Formula	Space group	Case	Method	Energy of substitution [eV]
Sc2HfN3	P-3m1	P substituting for N (next to 3 Hf and 3 Sc), 1 in 12	SevenNet-l3i5 (machine-learned potential)	2.76